First-principles data

We ran SCAN+rVV10 on intermetallic Hf2Ti3Ir [R-3m] and found that its density of states N(E) averaged over approximately E_F ± 0.2 eV is 1.150 states/eV per atom.
When Hf2TiSe4S2 [C2/m] is calculated with r2SCAN+D3(BJ) (remark: doubtful: differences from other cells or methods may come from unequal k-meshes, smearings or other settings), the min. optical phonon freq. at Γ (imag. as negative) is -52.19 cm-1.